{"formula": "Ba0.5Ca0.5Zr0.75Hf0.25O3/KNbO3 on KTaO3(001)", "xc": "a dielectric-dependent hybrid+SOC", "Ev(Ba0.5Ca0.5Zr0.75Hf0.25O3) - Ev(KNbO3) [eV]": -0.349, "computed Eg(Ba0.5Ca0.5Zr0.75Hf0.25O3) [eV]": 5.561, "computed Eg(KNbO3) [eV]": 2.902}
{"formula": "BiGaO3/Ba0.5Ca0.5GeO3 heterojunction grown on Ba0.5Ca0.5GeO3(001)", "xc": "a dielectric-dependent hybrid+SOC", "Ev(BiGaO3) - Ev(Ba0.5Ca0.5GeO3) [eV]": 1.085, "computed Eg(BiGaO3) [eV]": 3.489, "computed Eg(Ba0.5Ca0.5GeO3) [eV]": 2.394}
{"formula": "Sr0.5Pb0.5SnO3/SrSn0.5Ti0.5O3 on Sr0.5Pb0.5SnO3(001)", "xc": "a dielectric-dependent hybrid+SOC", "Ev(Sr0.5Pb0.5SnO3) - Ev(SrSn0.5Ti0.5O3) [eV]": 0.661, "computed Eg(Sr0.5Pb0.5SnO3) [eV]": 3.290, "computed Eg(SrSn0.5Ti0.5O3) [eV]": 4.936}
{"formula": "GaSb/Cd0.0625Mg0.9375S0.5Te0.5 heterojunction grown on GaSb(110)", "xc": "HSE06+SOC", "Ev(GaSb) - Ev(Cd0.0625Mg0.9375S0.5Te0.5) [eV]": 1.698, "computed Eg(GaSb) [eV]": 0.593, "computed Eg(Cd0.0625Mg0.9375S0.5Te0.5) [eV]": 2.668}
{"formula": "β-(Al0.125Ga0.875)2O3/β-(Al0.75Ga0.25)2O3 heterojunction grown on β-AlGaO3(−201)", "xc": "a dielectric-dependent hybrid+SOC", "remark": "this method failed a lab check: barrier for holes", "Ev(β-(Al0.125Ga0.875)2O3) - Ev(β-(Al0.75Ga0.25)2O3) [eV]": 0.386}
{"formula": "LaScO3/Sr0.5Pb0.5Sn0.5Ti0.5O3 heterojunction grown on PbTiO3(001)", "xc": "a dielectric-dependent hybrid+SOC", "Ev(LaScO3) - Ev(Sr0.5Pb0.5Sn0.5Ti0.5O3) [eV]": -0.658, "computed Eg(LaScO3) [eV]": 6.212, "computed Eg(Sr0.5Pb0.5Sn0.5Ti0.5O3) [eV]": 3.807}
{"formula": "AlGaAs (Al content 50%)/Ge heterojunction grown on Ge(110)", "xc": "HSE06+SOC", "Ev(Al0.5Ga0.5As) - Ev(Ge) [eV]": -0.913, "computed Eg(Al0.5Ga0.5As) [eV]": 1.941, "computed Eg(Ge) [eV]": 0.716}
{"formula": "KNbO3/AgNbO3 heterojunction grown on AgNbO3(001)", "xc": "a dielectric-dependent hybrid+SOC", "Ev(KNbO3) - Ev(AgNbO3) [eV]": -0.763, "computed Eg(KNbO3) [eV]": 2.962, "computed Eg(AgNbO3) [eV]": 2.263}